First-principles data

compound, symmetry, system, theory, remark, result, observed
GaMg₂AgSe₄, "Pmn2₁, no. 31", -, DFT (r2SCAN), -, hole eff. mass (directional harmonic avg.) 0.640 m_e, -
AlB3As4, Imm2, -, PBE+D3(BJ), doubtful: the gap is so narrow that the bands may be crossed or inverted, computed energy gap 0.12 eV, -
ordered In₀.₅Al₀.₅N, "C2, no. 5", in the GaAlN₂ lattice, HSE06@PBE, -, computed energy gap 3.11 eV, "In0.5Al0.5N (alloy, wurtzite, P63mc): optical gap = 2.56 eV (film, sputtered on sapphire, degenerate n-type 10^20-10^21 cm-3, Burstein-Moss shifted)"
HfGeO4, R-3m, -, SevenNet-l3i5 (machine-learned potential), without LO-TO splitting, maximum zone-center phonon frequency (no LO-TO splitting) 565 1/cm, -